RbZnInI4 in P21/m was studied in r2SCAN+rVV10, where its V_zz(Rb) equals -2.35 ×10²¹ V/m², its EFG asymmetry (Rb) equals 0.47, its magnitude of the Rb quadrupole coupling constant equals 7.60 MHz, its maximum rubidium nuclear quadrupole resonance (NQR) frequency equals 3.93 MHz, its V_zz(Zn) equals -1.11 ×10²¹ V/m² and its EFG asymmetry (Zn) equals 0.90.
Within r2SCAN, Cu2 Zn1 in Cmmm, orthorhombic is found to have an unscreened plasma frequency of 8.88 eV, a Fermi-surface rms average of v_F of 11.8 ×10⁵ m/s, a product of resistivity and mean free path of 7.54 ×10⁻¹⁶ Ω m², a plasma frequency along the direction where it is lowest of 8.41 eV, a Drude plasma energy (maximum over directions) of 9.22 eV and an electrical resistivity times electron mean free path (ρ·λ) for transport along the best axis of 6.95 ×10⁻¹⁶ Ω m².
Co1 O24 P6 Sn2 Ti3 in P1, triclinic was studied in r2SCAN+U, where its ratio of bulk modulus to shear modulus equals 1.17, its P-wave velocity V_P equals 5.51 km/s, its transverse acoustic velocity equals 3.48 km/s, its Debye sound velocity v_D equals 3.83 km/s, its Debye temp. equals 485 K and its lower limit of lattice thermal conductivity equals 1.3 W/(m K).
C12H32CuF2N4O4 in P-1, triclinic was studied in r2SCAN+rVV10, where its calculated direct band gap equals 2.92 eV.
BaCaAg2Zn2 in P-3m1 was studied in r2SCAN, where its elastic constant C11 equals 66.6 GPa, its elastic constant C12 equals 41.6 GPa, its elastic constant C13 equals 32.3 GPa, its elastic constant C33 equals 41.2 GPa, its elastic constant C44 equals 9.8 GPa and its elastic constant C14 equals 0.2 GPa.
Nb3 Pd1 Rh2 in P4/mmm, tetragonal was studied in r2SCAN, where its unscreened free-carrier plasma energy ħω_p equals 6.26 eV, its minimum Drude plasma frequency over polarization directions equals 5.21 eV, its lowest plasmon energy equals 12.10 eV, its localized surface plasmon resonance quality factor −ε_1/ε_2 at 633 nm equals 0.18, its α_s (opaque sample) equals 33 % and its visible transmittance T_vis at a film thickness of 10 nm equals 15 %.
MgO (magnesium monoxide) in Ibam, orthorhombic was studied in r2SCAN shifted to the HSE06 gap, where its long-wavelength index of refraction equals 1.62, its optical dielectric constant equals 2.63, its refractive index at a wavelength of 589 nm equals 1.64, its optical anisotropy Δn in the long-wavelength limit equals 0.022, its Δn(589 nm) equals 0.024 and its Abbe's number equals 46. In experiments on MgO (Fm-3m), the refractive index is 1.73 (at 589 nm) and the electronic permittivity is 3.01.
In1 Pd1 in C2/m, monoclinic was studied in r2SCAN, where its σ_abs/V for a small spherical nanoparticle in water at λ = 400–700 nm equals 23 μm²/μm³ and its σ_abs/V for a small spherical nanoparticle in water at λ = 700–1350 nm equals 5.0 μm²/μm³.
C19H16BrP in P21 was studied in r2SCAN+rVV10, where its effective mass of holes at an angle of 12° to [10−1] equals 1.4 m₀, its effective mass of holes at an angle of 16° to [101] equals 6.4 m₀ and its m_h* along b equals 9.9 m₀.
Within r2SCAN+rVV10, C2H10K4N2OPbSe4 in P-1, triclinic is found to have an effective electron mass at 6° to the b* axis of 1.1 m₀, a conduction-band effective mass at 5° from [10−1] of 1.9 m₀ and a m_e* (27° from a*) of 3.5 m₀.
Within r2SCAN+rVV10, N2 Te3 Y4 in Pnna, orthorhombic is found to have a calculated direct band gap with SOC of 1.87 eV.
Within r2SCAN, BaSiF6 (barium fluosilicate) in Fm-3m, cubic is found to have a conduction-band effective mass of 0.64 m₀.
Er1 Na3 Sc2 Se6 in C2/m, monoclinic was studied in r2SCAN, where its conduction-band effective mass equals 0.70 m₀.
Br6 In3 K1 Tl2 in C2/m, monoclinic was studied in r2SCAN+rVV10, where its calculated direct band gap with SOC equals 1.92 eV.
Al2 Li5 Zn2 in P-3m1, trigonal was studied in r2SCAN, where its average volume per atom equals 15.1 Å³/atom.
Ca1 Pd2 Pt1 in R-3m, rhombohedral was studied in r2SCAN, where its DOS at E_F equals 0.71 per eV per atom.